Compound & Symmetry & System & Functional & Energy of formation [eV] \\
\hline
Sc4In2AlN7 & Imm2 & point defect V_N^0 (site 1 of 7), 28-atom supercell, referenced to the pure elements & DFT-r2SCAN & 3.40 \\
NbPd9Al2 & P4/mmm & point defect V_Al^0, 48-atom supercell, referenced to the pure elements & DFT-PBEsol & 4.07 \\